Computed values

- CuMnInSe3 (space group Cm): r2SCAN+rVV10 with independent particles and HSE06's gap polarization anisotropy of the absorption onset 0.21 eV, ion-clamped dielectric constant within the independent-particle approximation (IPA) 7.60, absorption coefficient at 589 nm 7.39 per μm
- (211) CdGeP2 chalcopyrite surface: r2SCAN E_surf 0.81 J m-2
- RhPdSn (space group Pnma): phonons alone in r2SCAN, at 300 K mean free path of conduction electrons at 300 K with the r2SCAN meta-GGA 5.9 nm
- SrCu2Sb2 (space group P4/nmm): r2SCAN+rVV10 magnetization M 0.00 Bohr magnetons per atom
- DyTiO3Cl (space group C2/m): r2SCAN+rVV10 mass density 5.54 g/cc, energy relative to competing phases -16 meV atom⁻¹
- α-MnMoO4 (space group C2/m): r2SCAN site magnetic moment (max.) 4.07 μB, μ0M 0.00 T, lowest energy among non-FM spin configurations, referenced to FM -13 meV per magnetic atom
- CuAu-ordered Ga2SbAs: HSEsol, of the electrons alone, at long wavelengths birefringence 0.032, refractive index (RI) 3.577
- AlSe (space group R-3m): a calculation of effective masses (r2SCAN on HSE06+D3's structure, without spin-orbit coupling) electron DOS mass 0.98 m_0, hole density-of-states effective mass 1.11 m_0, avg. mh* 0.49 m_0, minimum energy separation to the next conduction band for states near the CBM 1.25 eV, electron effective mass in the lightest direction 0.33 m_0, largest principal value of the conduction-band effective mass tensor 0.48 m_0